DFT results

When germanium selenide (space group P6$_{3}$/mmc) is calculated with r2SCAN+rVV10 (remark: doubtful: it includes the strain energy of another functional's geometry), the energy difference ΔE with respect to the R3m phase is 106.9 meV atom⁻¹. We ran MACE-MPA-0 (machine-learned potential) on BC$_{2}$P (space group P222$_{1}$) and found that its lowest zone-centre optic mode frequency (negative when imaginary) is 243.0 cm^-1. We ran vdW-DF-cx on CoNi$_{3}$ (space group Cmmm) (remark: doubtful: it includes the strain energy of another functional's geometry) and found that its E$_{form}$ is 0.01 eV per atom. We ran PBE0 on ordered Al$_{1.5}$Ga$_{0.5}$Se$_{3}$ (space group R3) and found that its calculated E$_{g}$ (direct) is 2.047 eV. When thiospinel nickel cobalt sulfide (-2.4% biaxial strain parallel to (110)) is calculated with GGA-PBEsol, the volume per atom is 13.5 Å3/atom. We ran PBE+U on Ba$_{3}$FeNb$_{2}$O$_{9}$ (space group C2/m) and found that its total magnetic moment per atom is 0.27 μB/atom. We ran GGA-PBEsol on a two-dimensional crystal of MoReS$_{4}$ (both in-plane lattice constants changed by -0.8%) and found that its D(E) averaged from about 0.2 eV below to about 0.2 eV above E$_{F}$ is 0.522 states/eV per atom, its strain-induced change in total energy is 1.278 meV atom⁻¹ and its avg. in-plane σ$_{2D}$ (tension > 0) is -1.038 N/m. We ran PET-OMat-S (machine-learned potential) on SrInVO4 (space group I4mm) (at 7.5 GPa) and found that its volume per atom is 12.6 Å3/atom.